{"formula": "Sr2RhPaO6", "sg": "#225", "xc": "r2SCAN", "V/N [Å3/atom]": 14.3}
{"formula": "IrCuIn4", "sg": "#140", "xc": "r2SCAN", "C_abs/V of a small sphere in water (400–700 nm) [μm²/μm³]": 17, "C_abs/V of a small sphere in water (700–1350 nm) [μm²/μm³]": 4.8}
{"formula": "Mg6GaAl", "sg": "P4/mmm", "xc": "r2SCAN", "bulk elastic modulus [GPa]": 48}
{"formula": "Cu5Ge2S7", "sg": "#9", "xc": "r2SCAN", "ρλ along the worst axis [×10⁻¹⁶ Ω m²]": 51.9}
{"formula": "Ca2BiSb2", "sg": "P4/mbm", "xc": "r2SCAN+rVV10", "nearest-neighbour bond length d(Ca–Sb) [Å]": 3.16, "nearest-neighbour bond length d(Bi–Sb) [Å]": 3.19}
{"formula": "MoPd3", "sg": "#59", "xc": "r2SCAN", "mean imaginary part of the interband dielectric function from 800 to 2500 nm": 48}
{"formula": "BaAg2AlS4", "sg": "#23", "xc": "r2SCAN", "ε1 at 633 nm": 3.4, "imaginary part of the dielectric function at 633 nm": 2.1}
{"formula": "CsNa(SH)2", "sg": "#87", "xc": "r2SCAN", "EFG tensor eigenvalue Vzz for S [×10²¹ V/m²]": 18.0, "S quadrupolar asymmetry parameter ηQ": 0.08, "magnitude of the S quadrupole coupling constant [MHz]": 30.1, "highest-frequency S NQR line [MHz]": 15.1}